Compound & System & Method & Remark & Result \\
\hline
gas-phase dissociative ionization e⁻ + ZrCl4(NCMe) → ZrCl4 + MeCN⁺ + 2 e⁻ & NCMe: acetonitrile & PBE0-D3(BJ)//ωB97X-D3(BJ) & not checked against measurements & thermochemical threshold energy at 0 K 12.49 eV \\
a-InGaZnO$_{4}$ with 6.9 OH/nm² & etch step HBr(g) → Br (on 1 Ga) + H (on 1 O) (HBr splitting its H-Br bond, starting over Zn and O), cell area 1.16 nm² & RPBE//r2SCAN+rVV10 & not checked against measurements; one patch of a glass that a learned potential made; other bonds change too; the surface is metastable, as it has a lower form & energy of the same dissociation (from the separated reactants to its lowest product found, which may be bonded otherwise than in the equation) -1.52 eV \\